Computed values

Formula & Symmetry & Functional & Calculated band gap E$_g$ [eV] \\
\hline
CsMo$_2$O$_2$(PO$_4$)(P$_2$O$_7$) & P2/c & HSE & 3.11 \\
sodium copper aluminum phosphide Na$_2$CuAlP$_2$ & Ibam & HSE & 1.97 \\
Na3Pa2TiSe6 & C2/m & HSE & 0.00 \\
La2Pd4AlSi3 & P-4m2 & r²SCAN & 0.00 \\
Li$_2$WO$_3$(TeO$_3$) & P2$_1$/c & HSE & 4.92 \\
cesium silver palladium bromide Cs$_3$Ag$_2$PdBr$_9$ & P$\bar{3}$m1 & HSE & 0.00 \\
strontium nickel phosphide Sr$_2$NiP$_2$ & C2/m & HSE & 0.00 \\
strontium titanium molybdenum oxide Sr$_5$Ti$_4$MoO$_{15}$ & Cmmm & HSE & 0.00 \\